Computed values

Si(100)-(2×1):Cl with Cl–Si–Si–Cl dimers, C atom (in CH4Al; bonded to 3 H and Al) of reacted AlHMe2 (split into CH4AlCl (with Cl from the slab, on Cl) and CH3 (on Si)), areal coverage of 0.85 per square nanometer; PBEsol ΔSCF on r2SCAN+rVV10 geometries (remark: not checked against measurements; other products may be lower); core-level C 1s binding-energy shift (relative to C bonded to 3 H and Al in gaseous AlHMe2) -1.27 eV
O-covered Mo(110) (0.50 ML, threefold sites, 2×1), C atom (in C4H10O3P; bonded to 2 H, C and P) of reacted BuPO3H2 (split into C4H10O3P (on Mo) and H (on O)), areal coverage of 0.55 per square nanometer; RPBE ΔSCF on r2SCAN+rVV10 geometries (remark: not checked against measurements; other products may be lower); core-level C 1s binding-energy shift (relative to C bonded to 2 H, C and P in gaseous BuPO3H2, after adding the adsorbate-free surface's work function) -0.53 eV
bare NiSi(010), in the setting Pnma, whose b is the shortest axis, C atom (in C6H7; bonded to H and 2 C, and to Si of the surface) of reacted Pt(MeCp)Me3 (split into C2H6Pt (on Ni and Si), C6H7 (on Ni and Si) and CH3 (on Si)), coverage 0.89 per nm²; PBEsol ΔSCF on r2SCAN+rVV10 geometries (remark: not checked against measurements; the thin slab distorts; the surface is metastable, as it has a lower form; other products may be lower); core-level C 1s binding-energy shift (relative to C bonded to H, 2 C and Pt in gaseous Pt(MeCp)Me3, a mean over 2 such atoms, after adding the adsorbate-free surface's work function) -1.27 eV
bare diamond(100), with symmetric dimers (2×1), C atom (in C5H7O2; bonded to 3 H and C; one of 2 alike) of reacted acetylacetone (enol) (split into C5H7O2 (on C) and H (on C)), coverage 0.99 per nm²; PBEsol ΔSCF on r2SCAN+rVV10 geometries (remark: not checked against measurements; other products may be lower); C 1s chemical shift relative to C bonded to 3 H and C in gas-phase Hacac, mean of 2 such atoms -0.95 eV
clean (110) surface of tungsten, C atom (bonded to 3 H and S) of intact adsorbed MeSO3H, areal coverage of 0.88 per square nanometer; r2SCAN ΔSCF on r2SCAN+rVV10 geometries (remark: not checked against measurements; at best metastable, as a reacted form is lower); core-level C 1s binding-energy shift (relative to C bonded to 3 H and S in gaseous MeSO3H, after adding the adsorbate-free surface's work function) -1.36 eV; initial-state part of the C 1s shift (relative to C bonded to 3 H and S in gaseous MeSO3H, after adding the adsorbate-free surface's work function) 0.79 eV; final-state (screening) part of the C 1s shift (relative to C bonded to 3 H and S in gaseous MeSO3H, after adding the adsorbate-free surface's work function) -2.15 eV
clean (0001) surface of ruthenium, C atom (in C2H6N; bonded to 3 H and N; one of 2 alike) of the adsorbed product of the step SiMe3(NMe2) → SiMe3* + NMe2*, areal coverage of 0.99 per square nanometer; PBEsol ΔSCF on r2SCAN+rVV10 geometries (remark: not checked against measurements; the product may have lower forms); core-level C 1s binding-energy shift (relative to C bonded to 3 H and N in gaseous SiMe3(NMe2), after adding the adsorbate-free surface's work function) -0.76 eV
hydroxyl-terminated α-Al2O3(0001) at a bridging OH coverage of 15.3 nm⁻², C atom (in a molecule with no bond to the surface; bonded to 3 H and O; one of 3 alike) of intact adsorbed SiPh(OMe)3, areal coverage of 0.73 per square nanometer; PBEsol ΔSCF on r2SCAN+rVV10 geometries (remark: not checked against measurements); C 1s core-level shift referenced to C with 3 H neighbours and one O neighbour in SiPh(OMe)3 vapour -0.66 eV
bare, unpassivated (110) NiAl, C atom (bonded to 3 H and N; C-N 1.45 Å; one of 2 alike) of intact adsorbed Ti(NMe2)4, areal coverage of 1.08 per square nanometer; r2SCAN ΔSCF on r2SCAN+rVV10 geometries (remark: not checked against measurements; the hole is probably overscreened in this small cell; a charge-transfer final state, so the main line may lie higher); core-level C 1s binding-energy shift (relative to C bonded to 3 H and N in gaseous Ti(NMe2)4, a mean over 8 such atoms, after adding the adsorbate-free surface's work function) 0.44 eV; final-state (screening) part of the C 1s shift (relative to C bonded to 3 H and N in gaseous Ti(NMe2)4, a mean over 8 such atoms, after adding the adsorbate-free surface's work function) -1.44 eV
β-silicon nitride, Hf_{Si}-C_{Si} associate, charge -2, atom: C with 2 N at 1.31 to 1.38 Å and 1 Si at 2.03 Å, part of the defect; HSE06 ΔSCF on r2SCAN geometries (remark: such values missed their lab check); C 1s core-level shift with respect to C_Si in the 0 charge state -4.60 eV
α-cristobalite SiO2(101) with 4.9 single silanols per nm², C atom (in a molecule with no bond to the surface; bonded to H, N and 2 C; one of 2 alike) of intact adsorbed SiH3(NiPr2), coverage 0.61 per nm²; HSE06 ΔSCF on r2SCAN+rVV10 geometries (remark: not checked against measurements); core-level C 1s binding-energy shift (relative to C bonded to H, N and 2 C in gaseous SiH3(NiPr2)) 0.09 eV
clean m-HfO2(-111), C atom (in C4H13N2Si; bonded to 3 H and N; one of 4 alike) of the adsorbed product of the step SiH(NMe2)3 → SiH(NMe2)2* + NMe2*, areal coverage of 0.76 per square nanometer; PBEsol ΔSCF on r2SCAN+rVV10 geometries (remark: not checked against measurements; the product may have lower forms); C 1s binding energy shift with respect to C bound to 3 H and one N in gaseous tris(dimethylamino)silane 0.32 eV
clean c-TaN(100) with a distorted structure, C atom (bonded to 3 H and N; C-N 1.44 Å; one of 7 alike) of intact adsorbed Sn(NMe2)4, areal coverage of 0.65 per square nanometer; r2SCAN ΔSCF on r2SCAN+rVV10 geometries (remark: not checked against measurements; the thin slab distorts; the surface is metastable, as it has a lower form; the slab is probably too thin, so it may be 0.4 eV off; at best metastable, as a reacted form is lower); work-function-corrected C 1s binding energy shift (adsorbate-free surface Φ added) from C bonded to 3 H and N in tetrakis(dimethylamido)tin(IV) vapour -1.29 eV; initial-state ΔBE of C 1s (reference: C bonded to 3 H and N in Sn(NMe2)4 vapor, work function of the adsorbate-free surface added) 1.03 eV; final-state (screening) part of the C 1s shift (relative to C bonded to 3 H and N in gaseous Sn(NMe2)4, after adding the adsorbate-free surface's work function) -2.32 eV
InGaZnO4 (amorphous, 6.9 surface OH per nm²), C atom (bonded to 3 H and N; C-N 1.46 Å; one of 2 alike) of intact adsorbed Hf(NEtMe)4, areal coverage of 0.43 per square nanometer; PBEsol ΔSCF on r2SCAN+rVV10 geometries (remark: not checked against measurements; one small patch, and a learned potential made the glass; the surface is metastable, as it has a lower form; at best metastable, as a reacted form is lower); C 1s core-level shift (CLS) vs. C bonded to 3 H and N in gas-phase TEMAH, averaged over 4 such atoms -1.01 eV
bare Ta(110), C atom (bonded to 3 H and Si; one of 2 alike) of intact adsorbed SiMe2(NMe2)2, coverage 0.81 per nm²; RPBE ΔSCF on r2SCAN+rVV10 geometries (remark: not checked against measurements; at best metastable, as a reacted form is lower); EB(C 1s) + Φ(adsorbate-free surface) − EB(C 1s, C bonded to 3 H and Si in SiMe2(NMe2)2 gas) -0.22 eV
Ir(111), with a quarter layer of O in fcc hollows (2×2), C atom (in C3CoNO4; bonded to O and Co) of reacted Co(CO)3(NO) (split into C2CoNO3 (on Ir) and CO (on Ir and O)), coverage 0.98 per nm²; RPBE ΔSCF on r2SCAN+rVV10 geometries (remark: not checked against measurements; other products may be lower); C 1s CLS with the bare substrate's work function added, vs. gaseous Co(CO)3(NO) (C site bonded to O and Co) -2.15 eV
bare (110) surface of rutile SnO2, C atom (in C5H7O2; bonded to 3 H and C; one of 2 alike) of reacted acetylacetone (enol) (split into C5H7O2 (on Sn) and H (on O)), areal coverage of 0.78 per square nanometer; r2SCAN ΔSCF on r2SCAN+rVV10 geometries (remark: not checked against measurements; other products may be lower); C 1s chemical shift relative to C bonded to 3 H and C in gas-phase Hacac, mean of 2 such atoms -0.20 eV; initial-state part of the C 1s shift (relative to C bonded to 3 H and C in gaseous Hacac, a mean over 2 such atoms) 0.95 eV; final-state (screening) part of the C 1s shift (relative to C bonded to 3 H and C in gaseous Hacac, a mean over 2 such atoms) -1.15 eV
p(2×2) asymmetric-dimer phase of clean Si0.5Ge0.5(100), C atom (bonded to H and 2 C; one of 5 alike) of intact adsorbed aniline, areal coverage of 0.82 per square nanometer; PBEsol ΔSCF on r2SCAN+rVV10 geometries (remark: not checked against measurements; one random arrangement of the alloy; less sure, as electrons probably drifted into a level that the hole pulls down); C 1s XPS chemical shift vs. C bonded to H and 2 C in gaseous aniline, mean of 5 such atoms 0.09 eV
hydroxylated wurtzite ZnO(10-10), with 3.0 terminal OH, 3.0 bridging OH and 3.0 H2O per nm², C atom (in C4H10AlO; bonded to 3 H and Al) of the adsorbed product of the step O-H* + AlMe2(OiPr) → O-AlMe(OiPr)* + CH4, coverage 0.75 per nm²; PBEsol ΔSCF on r2SCAN+rVV10 geometries (remark: not checked against measurements; the product may have lower forms); chemical shift of the carbon 1s binding energy relative to carbon bound to 3 H and Al in dimethylaluminium isopropoxide vapour -1.37 eV
4H-silicon carbide, Re_{Si}, 4H polytype, charge -1, on the Si site with 4 C at 1.89 to 1.90 Å, atom: C with 3 Si at 1.86 Å and 1 Re at 2.03 Å, 2.0 Å from the defect; r2SCAN ΔSCF (remark: such values missed their lab check); C 1s binding energy shift with respect to the corresponding site in the pristine bulk -0.70 eV; C 1s XPS chemical shift vs. the mean of all carbon sites in the defect-free crystal -0.67 eV; initial-state term of ΔEB(C 1s) (defective minus perfect crystal, same site) -0.48 eV; final-state relaxation contribution to the C 1s BE shift from the perfect-lattice value at the same site -0.22 eV
clean (0001) surface of cobalt, C atom (bonded to 2 H and 2 C; one of 2 alike) of intact adsorbed butanal, areal coverage of 1.19 per square nanometer; RPBE ΔSCF on r2SCAN+rVV10 geometries (remark: not checked against measurements; the hole is probably overscreened in this small cell; a charge-transfer final state, so the main line may lie higher); core-level C 1s binding-energy shift (relative to C bonded to 2 H and 2 C in gaseous butanal, a mean over 2 such atoms, after adding the adsorbate-free surface's work function) -1.13 eV
nitrided SiO2 on the (0001) and (000-1) faces of 4H-SiC, C atom (bonded to 3 Si at 1.79 to 1.83 Å; 0.0 Å from the defect's centre; 0.9 Å into the 4H-SiC from the interface at the C face (000-1) of 4H-SiC) at a C dangling bond (backed by three Si) (charge -1; 0.9 Å into the 4H-SiC from the interface at the C face (000-1) of 4H-SiC) in a stack; PBEsol ΔSCF on HSE06 geometries (remark: atoms' shifts narrowly missed their lab check; one small model of the interface); C 1s core-level shift (CLS) referenced to the average binding energy inside the 4H-SiC with the defect absent -1.60 eV; C 1s core-level shift in the initial-state approximation, relative to the average for atoms inside the 4H-SiC in the absence of the defect -1.53 eV; final-state term of ΔBE(C 1s) vs. avg. BE inside defect-free 4H-SiC -0.07 eV
hydroxylated anatase TiO2(001) slab with 4.7 terminally bound OH per nm² of surface, C atom (in C8H26N4Zr; bonded to 3 H and N; one of 8 alike) of reacted Zr(NMe2)4 (turned into C8H26N4Zr (with H2 from the slab, on O)), areal coverage of 0.78 per square nanometer; PBEsol ΔSCF on r2SCAN+rVV10 geometries (remark: not checked against measurements; the real surface's full reconstruction is left out; other products may be lower); carbon 1s core-level binding-energy shift relative to gas-phase TDMAZ C bonded to 3 H and N, averaged over 8 atoms 0.25 eV
clean Si-Co-Si trilayer-terminated CoSi2(111), C atom (in CH3; bonded to 3 H, and to Si and Co of the surface) of reacted InMe3 (split into CH3In (on Co and Si), CH3 (on Co and Si) and CH3 (on Si)), areal coverage of 0.91 per square nanometer; PBEsol ΔSCF on r2SCAN+rVV10 geometries (remark: not checked against measurements; other products may be lower); C 1s CLS (ref.: C bonded to 3 H and In in InMe3 gas, WF of adsorbate-free surface added) -0.29 eV
bare, unpassivated (10-10) GaN, C atom (bonded to 2 O, and to N of the surface) of intact adsorbed CO2, areal coverage of 1.01 per square nanometer; PBEsol ΔSCF on r2SCAN+rVV10 geometries (remark: not checked against measurements; less sure, as electrons probably drifted into a level that the hole pulls down); C 1s core-level shift with respect to C bound to 2 O atoms in gaseous CO2 -3.80 eV
zinc-blende aluminum arsenide, O_{As}-C_{As} associate, charge 0, atom: C with 4 Al at 1.94 to 2.03 Å, part of the defect; r2SCAN ΔSCF (remark: such values missed their lab check; one k-point can split like atoms by about 0.3 eV); C 1s core-level shift with respect to C_As in the -1 charge state 0.46 eV; initial-state contribution to the C 1s core-level shift relative to substitutional C on the As site in charge state -1 0.45 eV; final-state screening term in ΔEB(C 1s) relative to C_As(q = -1) 0.01 eV
clean C54 TiSi2(001) surface, C atom (in C4H10N; bonded to 2 H, N and C; one of 2 alike) of reacted Ta(NtBu)(NEt2)3 (split into C12H29N3Ta (on Si and Ti) and C4H10N (on Si and Ti)), areal coverage of 0.64 per square nanometer; r2SCAN ΔSCF on r2SCAN+rVV10 geometries (remark: not checked against measurements; the thin slab distorts; the surface is metastable, as it has a lower form; other products may be lower); core-level C 1s binding-energy shift (relative to C bonded to 2 H, N and C in gaseous Ta(NtBu)(NEt2)3, a mean over 6 such atoms, after adding the adsorbate-free surface's work function) -1.32 eV; initial-state part of the C 1s shift (relative to C bonded to 2 H, N and C in gaseous Ta(NtBu)(NEt2)3, a mean over 6 such atoms, after adding the adsorbate-free surface's work function) 0.59 eV; final-state (screening) part of the C 1s shift (relative to C bonded to 2 H, N and C in gaseous Ta(NtBu)(NEt2)3, a mean over 6 such atoms, after adding the adsorbate-free surface's work function) -1.91 eV
bare, unpassivated (110) RuAl, C atom (bonded to 2 C, and to Ru of the surface) of intact adsorbed dicobalt hexacarbonyl tert-butylacetylene, areal coverage of 1.00 per square nanometer; RPBE ΔSCF on r2SCAN+rVV10 geometries (remark: not checked against measurements; partly dissociated, with a bond stretched by over 18%; at best metastable, as a reacted form is lower); core-level C 1s binding-energy shift (relative to C bonded to 2 C and 2 Co in gaseous CCTBA, after adding the adsorbate-free surface's work function) -1.91 eV